DFT results

At the r2SCAN meta-GGA level, AgRhF6 (space group P21/c) shows a formation enthalpy of -1.58 eV atom⁻¹. At the r2SCAN meta-GGA level, alpha-neptunium shows an average QTAIM atomic volume of Np of 18.2 Å³. At the r2SCAN meta-GGA level, CuZn15 (space group P-6m2) shows a theoretical density of 7.86 g/cm3. At the r2SCAN meta-GGA level, ScHfAs2 (space group R-3m) shows a Drude plasma frequency of 5.07 eV, a r.m.s. Fermi speed of 7.06 ×10⁵ m/s, a ρ·λ of 14.2 ×10⁻¹⁶ Ω m², a plasma frequency along the direction where it is lowest of 4.87 eV, a maximum Drude plasma frequency of 5.17 eV and a figure of merit ρλ along the optimal transport axis of 13.8 ×10⁻¹⁶ Ω m².